Computed values

low-density amorphous InGaZnO<sub>4</sub> (4.75 g/cm³), O atom (neighbours Ga at 1.81 Å (which has 4 O), Zn at 1.86 Å (3 O), Ga at 1.99 Å (3 O); 2.67 Å from the defect) at an O vacancy holding two H (charge 0; as two H on metals; the missing O was bonded to 1 Ga and 2 Zn; nearest metals Ga at 1.8 Å, Zn at 2.0 Å, Zn at 2.8 Å, In at 2.9 Å and Ga at 3.7 Å); r2SCAN (remark: not checked against measurements; a learned potential made the glass; with the core hole its sign may differ); initial-state O 1s binding-energy shift (relative to its element's mean in the defect-free film): 0.45 eV; initial-state O 1s binding-energy shift (relative to the same atom without the defect): -0.79 eV
a-HfO<sub>2</sub> slab with 6.7 surface OH per nm², reaction O-H* + HfCl4 → O-HfCl3* + HCl at a full inhibitor layer of butylphosphonic acid (bound by BuPO3H2 + OH* → PC4H10O3* + H2O; 3.3 per nm²), less one molecule per cell,, 10 Pa gas pressure, 1.19 nm² cell; transition-state theory on rev-vdW-DF2//r2SCAN+rVV10 (remark: not checked against measurements; an unconfirmed saddle; one patch of a glass that a learned potential made; with estimated vibrations); Arrhenius activation energy of the reaction from the adsorbed state (250 °C): 0.28 eV; log10 of the rate constant of the reaction from the adsorbed state in s⁻¹ (250 °C): 10.5; log10 of the reaction probability per collision (250 °C): 0.0
an isolated pair of neutral Al and Ru atoms, lowest electronic state found, spin-unrestricted; scalar-relativistic CCSD(T) (remark: unlike r2SCAN's); net number of unpaired spins (2 Å apart): 3
gaseous BBr3(NCMe)⁻, doublet, anion of: (acetonitrile)tribromoboron; ωB97X-D3(BJ); Hirshfeld charge on the B atom: 0.05 e; Hirshfeld charge on each Br atom: -0.25 e; Hirshfeld charge on the acetonitrile ligand: -0.29 e; Hirshfeld spin population on the B atom: 0.05; Hirshfeld spin population on each Br atom: 0.00; Hirshfeld spin population on the acetonitrile ligand: 0.92